Simulation summary

- Be/Ti co-doped rocksalt AlN with 16.7% Be and 16.7% Ti on the cation sites, 0 GPa, Al₃₂Be₈Ti₈N₄₈ quasirandom supercell, single configuration: LDA (remark: not checked against measurements) lattice constant a 4.025 Å